DFT results

We ran r2SCAN meta-GGA on tetragonal GeLi2O5V in P4/nmm and found that its maximum local spin moment is 0.776 Bohr magnetons.
When rhombohedral Ca2Ga9Sr in R-3m is calculated with DFT-LDA, the computed bandgap is 0.00 eV.
We ran HSE12s on the tetragonal Fr2I4Sn (001) surface in I4/mmm (film thickness 9.6 Å) and found that its ionization potential is 4.42 eV.
We ran r2SCAN meta-GGA on a sheet of GaAlSe3 and found that its computed largest eigenvalue gap in the neighborhood of the Fermi level is 2.192 eV and its computed E_gap (HOMO-LUMO) is 2.192 eV.
When the orthorhombic B4Mn2Ta (010) surface in Immm (film thickness 7.8 Å) is calculated with DFT-LDA (remark: doubtful: it includes the strain energy of another functional's geometry), the γ_surf is 4.23 J/m2.
When tetragonal Al12AuPtSr2 in I4/mmm is calculated with r2SCAN+SOC (remark: doubtful: it includes the strain energy of another functional's geometry), the formation energy is -0.46 eV/atom.
When orthorhombic ordered BaPt2As0.75P0.25 in C222 is calculated with r2SCAN meta-GGA, the cell volume per atom is 27.3 Å³/atom.
When the trigonal Al3Ni2Pt (10-10) surface in P-3m1 (film thickness 7.2 Å) is calculated with HSE06 hybrid DFT (remark: doubtful), the density of electronic states g(E) within roughly 0.2 eV on either side of the Fermi level is 0.323 states/eV per atom.
We ran N12-SX on the (100) surface of YScIn2N4 in I-4m2 (7.1 Å film) and found that its electron affinity (EA) is 2.47 eV.
We ran HSE06 hybrid DFT on the tetragonal H3NaO3Zn (100) surface in P42bc (film thickness 10.7 Å) and found that its slab thickness between the outermost nuclei is 9.709 angstrom and its min. internuclear distance is 0.957 angstrom.
When Ti substituting for Bi (site 2 of 2) in CuBi4Te7 in P-3m1 (1 in 12) is calculated with PET-OMat-S (machine-learned potential) (remark: doubtful: it includes the strain energy of another functional's geometry), the energy of substitution is -0.88 eV.
When the neutral bismuth vacancy (V_Bi) in orthorhombic Bi2In5Te in Fmm2 (32 atoms per supercell, pure elements as reference) is calculated with HSE06 hybrid DFT (remark: doubtful: it includes the strain energy of another functional's geometry), the formation energy is 0.66 eV.